First-principles data

With LAK on r2SCAN geometries, we obtain for a Zn atom (bonded to 4 O at 1.92 to 2.21 Å) in amorphous In-Ga-Zn oxide (In:Ga:Zn = 3:1:1) (defect-free, quenched sample 2) (remark: such values missed their lab check; a learned potential made the glass) a ⁶⁷Zn NMR quadrupolar coupling parameter C_Q of 25.1 MHz. With CCSD(T)//ωB97X-D3(BJ), we obtain for the reaction RhFCl(g) + e⁻ → RhF⁺(g) + Cl(g) + 2e⁻ (remark: not checked against measurements) a thermochemical threshold at 0 K of 12.68 eV. Calculations on an isolated pair of neutral S and Cl atoms (lowest electronic state found, head-on collision, by centre-of-mass energy) with scalar-relativistic MP2 (remark: not checked against measurements) yield a distance of closest approach at 1000 eV of 0.434 Å and a distance of closest approach at 3000 eV of 0.2704 Å. With r2SCAN-D4//PBE0-D3(BJ), we obtain for the gas-phase reaction Cr(CO)5(PMe3) → Cr(CO)4(PMe3) + CO (remark: this method missed its lab check) a bond strength as the dissociation enthalpy at T = 298 K of 196.3 kJ mol⁻¹. Calculations on the band of the Si-O stretch of OH bonded to Si (mixed with the motion of the slab's own bonds; the lower in wavenumber of 2 such; 11 modes per cell) on 4H-SiC(0001), with one OH on each top Si atom (1.0 nm² cell) with r2SCAN+rVV10 (remark: an idealized termination) yield a harmonic wavenumber of the lowest mode in the band of 839 cm^-1 and a harmonic vibrational frequency of the band's highest mode of 868 cm^-1. With r2SCAN ΔSCF on r2SCAN+rVV10 geometries, we obtain for an O atom (in C6H5CoO; bonded to C, and to Rh of the surface) of the adsorbed product of the step CoCp(CO)2 → Co(C5H5)(CO)* + CO* on clean (111) surface of rhodium (surface concentration Γ = 1.01 nm⁻²) (remark: its lab check passed, but had no case like this; the product may have lower forms) an O 1s BE (vs. E_F, one-point calibration to experiment) of 530.73 eV. With RPBE on rescaled rev-vdW-DF2 geometries, we obtain for the NiSi(010) slab with one N atom substituted at the Si site 5.0 Å below its Ni/Si-terminated surface (b < a < c setting) (remark: the same calculation in rev-vdW-DF2 missed its lab check on pure metals) a substitution energy of N for Si (N referenced to gas-phase NH3 minus 3/2 H2, Si to solid Si) of 4.02 eV. Calculations on an O atom (bonded to 4 In; 3.67 Å from the defect) at interstitial H (charge +1; as a hydroxyl; nearest metals Zn at 2.4 Å, Zn at 2.4 Å, In at 2.7 Å, In at 2.7 Å and In at 2.7 Å) in underdense amorphous InGaZnO4 of density 5.24 g/cm³ with r2SCAN meta-GGA (remark: such values missed their lab check; a learned potential made the glass) yield a ¹⁷O QCC (C_Q) of -1.07 MHz and an electric-field-gradient (EFG) asymmetry η of 0.88. Calculations on the gas-phase reaction GaMe2(SiH3) → GaMe2 + SiH3 with PBE0-D3(BJ) (remark: not checked against measurements) yield a bond strength as the dissociation enthalpy at T = 298 K of 280.7 kJ mol⁻¹ and a molar reaction entropy Δ_rS_m at 298 K and 1 bar of 144 J/(mol K). Calculations on CH3C(CH3)O adsorbed on the Si/Ti-terminated Ti5Si3(0001) surface with optB88-vdW//rev-vdW-DF2 (remark: the same calculation in rev-vdW-DF2 missed its lab check on binding energies; the program warned about an electronic state) yield a Gibbs free energy change on adsorption (harmonic) at 200 °C and 10 Pa of -1.37 eV, a Gibbs free energy change on adsorption (harmonic) at 300 °C and 10 Pa of -1.09 eV and a Gibbs free energy change on adsorption (harmonic) at 400 °C and 10 Pa of -0.81 eV. With r2SCAN+rVV10, we obtain for the etch step (*O)2SiF2 + MeOH(g) → (*O)SiF2(OCH3) + *OH (MeOH breaking the Si-O back bond; once the site has reacted with 1 HF) on a-SiO2 with 4.1 surface OH sites per nm² (central Si with r(Si–F) = 1.57, 1.58 Å and r(Si–O) = 1.59, 1.61 Å before reaction, scissile bond 1.61 Å, A_cell = 1.45 nm²) (remark: one patch of a glass that a learned potential made; one site of one small amorphous model; the surface is metastable, as it has a lower form) a Si-O distance at the transition state (a bond that the reaction forms) of 1.75 Å, a O-H distance at the transition state (a bond that the reaction forms) of 1.17 Å, an oxygen–hydrogen separation in the transition state for the bond that breaks of 1.24 Å, a silicon–oxygen separation in the transition state for the bond that breaks of 1.86 Å and a TS imaginary frequency (lower bound) of 960 cm^-1. With RPBE on r2SCAN+rVV10 geometries, we obtain for free-standing pristine h-BN monolayer with one Pb adatom (remark: not checked against measurements; assumes that the spin changes freely) a barrier to cross the sheet from its landing position of 9.82 eV. Calculations on an N vacancy near the interface of Si3N4 on the polar faces of GaN (6.0 Å into the GaN from interface 2, the N face, (000-1), of GaN against Si3N4, at a site bonded to 4 Ga, Fermi level at the VBM of GaN, against N2 molecules) with HISS (remark: one site in one model; not checked against measurements) yield a formation energy for a defect charge of +3 of -0.38 eV, a formation energy for a defect charge of +2 of 0.40 eV, a formation energy for a defect charge of +1 of 1.15 eV, a formation energy for a defect charge of 0 of 4.68 eV and a formation energy for a defect charge of -1 of 8.30 eV. With r2SCAN meta-GGA, we obtain for an O atom (neighbours Ga at 1.84 Å (which has 3 O), Zn at 1.91 Å (4 O), Zn at 1.92 Å (4 O); 3.19 Å from the defect) at an O vacancy (charge +1; the missing O was bonded to 1 In and 2 Ga; nearest metals Ga at 1.7 Å, In at 2.7 Å, Ga at 2.9 Å, Ga at 3.0 Å and Zn at 3.1 Å) in amorphous In-Ga-Zn oxide (In:Ga:Zn = 1:2:1) (remark: not checked against measurements; a learned potential made the glass; this form is never the stable one in HSE06) an isotropic hyperfine interaction constant of the ¹⁷O nucleus of -45.4 MHz, a smallest-magnitude ¹⁷O A-tensor principal component of -35.2 MHz, a ¹⁷O hyperfine tensor eigenvalue of second-largest magnitude of -35.3 MHz and a ¹⁷O HFC tensor principal value of greatest magnitude of -65.6 MHz. Calculations on the dissociation of adsorbed CH2CCH into adsorbed CH2CC and H on Mo(111) with RPBE//rev-vdW-DF2 yield a transition-state energy relative to the adsorbed reactant of 0.53 eV. Calculations on rhombohedral Al2O3 (R-3c, rhombohedral) (corundum phase, under uniaxial tensile stress in the [0001] direction) with HSE06 on r2SCAN geometries (remark: past the first instability in r2SCAN; on a coarse k-mesh that may miss the band edges) yield an energy gap E_g at the strain of maximum r2SCAN stress of 4.61 eV. With ωB97M-V//ωB97X-D3(BJ), we obtain for gaseous Sn(OiPr) (name: isopropoxotin) (remark: not checked against measurements) an IP_ad of 6.29 eV. With r2SCAN meta-GGA, we obtain for a Ti substitutional on Sn in cassiterite (SnO2) a number of unpaired electrons in the +1 charge state of 1 and a number of unpaired electrons in the 0 charge state of 0.0. Calculations on the ligand transfer F* + SiCl2(CH3)2 → Cl* + SiFCl(CH3)2, which hands Cl to a top Al atom (originally bonded to 5 F) on α-AlF3(01-12) at the pentacoordinated surface site (1.92 nm² slab cell) with HSE06-D3(BJ)//r2SCAN+rVV10 (remark: not checked against measurements) yield a reactant adsorption energy before reaction (negative means binding) of -0.96 eV and a reaction energy to the adsorbed products, referenced to the separated reactants, excluding desorption of -1.04 eV. With PBEsol + Boltzmann transport with a constant mean free path, we obtain for monoclinic Os4Al13 (C2/m, monoclinic) (r²SCAN geometry, b < c < a setting) (remark: the same calculation in r2SCAN missed its lab check; so anisotropic that a polycrystal's value can lie far from the mean) an orientationally averaged weak-field ordinary Hall coefficient at 295 K of 8.28 ×10⁻¹⁰ m³/C. With rev-vdW-DF2, we obtain for O adatom layer on the (10-15) face of ruthenium (slab cell with a surface area of 1.35 nm²) a work function Φ at 8.9 nm⁻² of 6.38 eV, an average Bader charge per adsorbate at a coverage of 8.9 nm⁻² of -0.78 e, a work function Φ at 11.8 nm⁻² of 6.55 eV, an average Bader charge per adsorbate at a coverage of 11.8 nm⁻² of -0.77 e, a work function Φ at 13.3 nm⁻² of 6.83 eV and an average Bader charge per adsorbate at a coverage of 13.3 nm⁻² of -0.75 e. With optB88-vdW//rev-vdW-DF2, we obtain for the dissociation of adsorbed Ir(CH2CHCHCH2) into adsorbed Ir(CH2CHCCH2) and H on Ir(111) (remark: this method puts whole depositions too far uphill) a reaction energy for separately adsorbed reactants and products of 0.24 eV. With DFT (PBEsol), we obtain for the amorphous phase of Rh2Si (melted and then quenched) (remark: a learned potential made the glass) a mass density of 9.58 g/cm^3 and a volume change from the Pnma crystal with as many atoms (uncertain by 0.5 points or more) of 4.1 %. Calculations on random substitution of silicon by titanium in orthorhombic TiSi2 (Cmcm, orthorhombic) (6.1 defects per 100 lattice sites, i.e. 9% of the Si sublattice) with DFT (PBEsol) yield a ρ of 4.21 g/cm^3 and a volume dilatation referred to a perfect lattice of as many sites (uncertain by no less than 0.5 percentage points) of 1.6 %.